orthorhombic BaS₄SnZn in Fdd2, no. 43
functional: r2SCAN+rVV10 and r2SCAN
maximum thickness-shear electromechanical coupling coefficient k²: 0.1 %
maximum clamped-film piezoelectric constant e31,f: 0.07 C/m²
largest piezoelectric energy harvesting (PEH) figure of merit: 0.06 GPa

rhombohedral F₆NiSi in R-3, no. 148
functional: r2SCAN+U
rms atomic displacement of nickel per Cartesian direction at 298 K: 0.076 Å
rms atomic displacement of silicon per Cartesian direction at 298 K: 0.070 Å
rms atomic displacement of fluorine per Cartesian direction at 298 K: 0.096 Å

Au4SnP10 in R3m, holes
functional: r2SCAN with spin–orbit coupling
remark: The undoped crystal's own electrons and holes change the coefficient by 10 μV/K or more up to 10²⁰ per cm³ at 300 K, up to 10²⁰ at 600 K and up to 10²¹ at 900 K, and the second set's often at heavier doping and lower temperature too. Those values, of which some even have their sign reversed, hang on the overlap, and on giving electrons and holes the same relaxation time. r2SCAN can close a real gap. HSE06 gives these bands no gap
thermopower at 600 K for a doping level of 1e+18 cm⁻³: -6 μV/K
thermopower at 600 K for a doping level of 1e+19 cm⁻³: -4 μV/K
thermopower at 600 K for a doping level of 1e+20 cm⁻³: 5 μV/K
thermopower at 600 K for a doping level of 1e+21 cm⁻³: 51 μV/K

tetragonal Ga₂SiTe in I-42d, no. 122
functional: r2SCAN with spin–orbit coupling
remark: The undoped crystal's own electrons and holes change the coefficient by 10 μV/K or more up to 10¹⁸ per cm³ at 900 K, and the second set's often at heavier doping and lower temperature too. Those values hang on the gap, and on giving electrons and holes the same relaxation time. r2SCAN usually makes a gap too narrow. HSE06 gives these bands a gap of 1.28 eV
thermoelectric power of the undoped crystal at 600 K: -125 μV/K
thermoelectric power of the undoped crystal at 900 K: -117 μV/K

tetragonal BaCuLaO₄ in I4mm, no. 107
functional: HSE06
optical dielectric constant: 7.46
n: 2.73
Δn: 0.135
reflectivity below the band gap: 0.215
electronic polarisability: 16.0 Å³ per formula unit

rhombohedral B₃₆CMg₃Si₉ in R3m, no. 160, free holes
functional: HSE06 with spin–orbit coupling
thermopower at 900 K for a doping level of 1e+18 cm⁻³: 727 μV/K
thermopower at 900 K for a doping level of 1e+19 cm⁻³: 529 μV/K
thermopower at 900 K for a doping level of 1e+20 cm⁻³: 333 μV/K
thermopower at 900 K for a doping level of 1e+21 cm⁻³: 152 μV/K

monoclinic AsCd₂P₃Sn₂ in C2, no. 5, 600 K
functional: r2SCAN+rVV10
phonon thermal conductivity along the a axis: 5.2 W/m-K
lattice thermal conductivity κl in the b direction: 4.7 W/m-K
lattice part of the thermal conductivity along c: 5.2 W/m-K

monoclinic As₄HfPd₄TiZr in Pm, no. 6, free holes
functional: HSE06 with spin–orbit coupling
thermopower at 600 K for a doping level of 1e+18 cm⁻³: 6 μV/K
thermopower at 600 K for a doping level of 1e+19 cm⁻³: 7 μV/K
thermopower at 600 K for a doping level of 1e+20 cm⁻³: 14 μV/K
thermopower at 600 K for a doping level of 1e+21 cm⁻³: 43 μV/K

orthorhombic KB₅O₆(OH)₄·2H₂O in Aea2, no. 41, free holes
functional: r2SCAN with spin–orbit coupling
remark: The holes are so heavy that they may hop rather than move in bands, which the calculation assumes
thermopower at 900 K for a doping level of 1e+18 cm⁻³: 791 μV/K
thermopower at 900 K for a doping level of 1e+19 cm⁻³: 592 μV/K
thermopower at 900 K for a doping level of 1e+20 cm⁻³: 394 μV/K
thermopower at 900 K for a doping level of 1e+21 cm⁻³: 194 μV/K

cubic GeIrV in F-43m, no. 216
functional: r2SCAN
maximum Pockels coefficient r_max: 1.55 pm/V
max. electro-optic FOM (n³r): 198 pm/V
maximum electro-optic figure of merit n³r/ε (ε along the field): 5.10 pm/V
n: 5.038

orthorhombic BrDyS in Pmmn, no. 59
functional: r2SCAN+rVV10
specific heat at constant volume at 298 K: 0.258 kJ/(kg K)

orthorhombic ErPPd in Pnma, no. 62
functional: r2SCAN with spin–orbit coupling
remark: The undoped crystal's own electrons and holes change the coefficient by 10 μV/K or more up to 10¹⁹ per cm³ at 300 K, up to 10²⁰ at 600 K and up to 10²⁰ at 900 K, and the second set's often at heavier doping and lower temperature too. Those values, of which some even have their sign reversed, hang on the overlap, and on giving electrons and holes the same relaxation time. r2SCAN can close a real gap. In the DFT code and without spin-orbit coupling, HSE06 gives these bands no gap
intrinsic Scc(300 K): 8 μV/K
intrinsic Scc(600 K): -37 μV/K
intrinsic Scc(900 K): -50 μV/K